Formula; Space group; Case; Functional; Remark; Result; observed
Hf2SSe2Te; P3m1; -; PBE+D3(BJ); -; DOS within ~0.4 eV of E_F 0.464 states/eV per atom; -
(010)-oriented monoclinic Al4P2AsSb surface; Cm; slab thickness = 6.1 Å; PBE; -; surface energy 0.72 J m-2; -
GeSi2C2Sn; Cm; -; SevenNet-0 (machine-learned potential); doubtful: it relaxed to a cell whose proportions differ from the given one's by over 8%; cell volume per atom 15.0 Å3/atom; -
(110)-oriented tetragonal AlTaO4 surface; I41md; slab thickness = 9.2 Å; r²SCAN; -; ionisation energy 8.28 eV; -
hexagonal WS2; P63/mmc; 2D sheet, number of layers: 1; PBE+D3(BJ); -; enthalpy of formation -0.87 eV per atom; -
(001)-oriented rock-salt CaS surface; Fm-3m; slab thickness = 8.5 Å; AM05; -; surface energy 0.42 J m-2; -
(110)-oriented tetragonal MoGeSi surface; I4mm; slab thickness = 9.2 Å; PBE; -; DOS within ~0.2 eV of E_F 0.546 states/eV per atom; -
(110)-oriented tetragonal SiO2 surface; I-4; slab thickness = 6.3 Å; PBE; -; electron affinity χ 4.71 eV; SiO2 (amorphous): electron affinity 0.9 eV (298 K)
(110)-oriented CsCl-type ScAg surface; -; slab thickness = 14.4 Å; PBE; doubtful: it includes the strain energy of another functional's geometry; surface energy 1.12 J m-2; -
SnSi3C2Ge2; P3m1; (11-20) surface, 9.1 Å film; r²SCAN; -; ionisation energy 4.60 eV; -
monoclinic Bi3SbS3Te3; Pm; 2D sheet, number of layers: 1; PBE+D3(BJ); doubtful; ionisation energy 5.56 eV; -
MgZn3O4; Amm2; -; PBEsol; -; cell volume per atom 11.8 Å3/atom; -